First-principles data

rhombohedral Ba₃O₈Ta₂ (R3̄m, #166), Zr-for-Ta substitution, 1 in 4 by r2SCAN meta-GGA => total spin moment per cell 1 μ_B, largest atomic spin magnetic moment 0.225 μ_B
alpha-MoNiO₄ (C2/m, #12), Ta-for-Mo substitution (site 1 of 2), 1 in 4 by WC => total spin moment per cell 7 μ_B, largest atomic spin magnetic moment 1.533 μ_B
orthorhombic Cd₂Hg₂MgS₅ (Imm2, #44), neutral missing Cd atom (site 2 of 2), 30-atom cell by r2SCAN meta-GGA (remark: doubtful: the moment doesn't fit the electron count, so bands are partly filled on this k-mesh) => total spin moment per cell 1.179 μ_B, largest atomic spin magnetic moment 0.184 μ_B
rhombohedral HgSn₂Sr₄ (R3̄m, #166), Al-for-Sn substitution, 1 in 8 by r2SCAN meta-GGA (remark: doubtful) => total spin moment per cell 1 μ_B, largest atomic spin magnetic moment 0.309 μ_B
tetragonal CsHgLiTe₂ (I4̄m2, #119), Sb-for-Hg substitution, 1 in 5 by TASK => total spin moment per cell 0.973 μ_B, largest atomic spin magnetic moment 0.199 μ_B
chalcopyrite AgGaTe₂, Rh-for-Ag substitution, 1 in 8 by DFT (PBEsol) (remark: doubtful: the moment doesn't fit the electron count, so bands are partly filled on this k-mesh) => total spin moment per cell 1.18 μ_B, largest atomic spin magnetic moment 0.492 μ_B
monoclinic BiIO₃Te (P2₁/c, #14), neutral Te-on-I antisite defect, 24-atom cell by r2SCAN+D3(BJ) => total spin moment per cell 1 μ_B, largest atomic spin magnetic moment 0.619 μ_B
orthorhombic CsTe (Pbam, #55), Ba-for-Cs substitution, 25% Ba by DFT-LDA (remark: doubtful: the moment doesn't fit the electron count, so bands are partly filled on this k-mesh) => total spin moment per cell 0.724 μ_B, largest atomic spin magnetic moment 0.162 μ_B
2H-MoSe₂, Na-for-Mo substitution, 1 in 8 by rVV10 (remark: doubtful: the moment doesn't fit the electron count, so bands are partly filled on this k-mesh) => total spin moment per cell 2.132 μ_B, largest atomic spin magnetic moment 0.436 μ_B
double perovskite BiCl₆Cs₂Na, Se-for-Cl substitution, 1 in 18 by r2SCAN+D4 => total spin moment per cell 1 μ_B, largest atomic spin magnetic moment 0.692 μ_B
CuAlBr4 (P-42c), Sn substituting for Al, 1 in 4 by BEEF-vdW (remark: doubtful) => total spin moment per cell 0.331 μ_B, largest atomic spin magnetic moment 0.062 μ_B
tetragonal AlGa₆N₇ (I4̄m2, #119), C-for-N substitution (site 2 of 4), 7.14% C by DFT-LDA (remark: doubtful) => total spin moment per cell 0.400 μ_B, largest atomic spin magnetic moment 0.211 μ_B
orthorhombic BaO₁₆Ta₆ (Amm2, #38), Ru-for-Ta substitution (site 4 of 4), 8.33% Ru by BEEF-vdW => total spin moment per cell 3 μ_B, largest atomic spin magnetic moment 1.842 μ_B
orthorhombic InS, Pd-for-In substitution, 1 in 16 by DFT (PBEsol) (remark: doubtful) => total spin moment per cell 0.095 μ_B, largest atomic spin magnetic moment 0.033 μ_B
hexagonal LiO (P63/mmc), Fe substituting for Li (site 1 of 2), 1 in 36 by r2SCAN meta-GGA => total spin moment per cell 3 μ_B, largest atomic spin magnetic moment 3.384 μ_B
CaGe2O5 (P-1), Mo substituting for Ge (site 2 of 3), 1 in 12 by r2SCAN+rVV10 => total spin moment per cell 2 μ_B, largest atomic spin magnetic moment 1.178 μ_B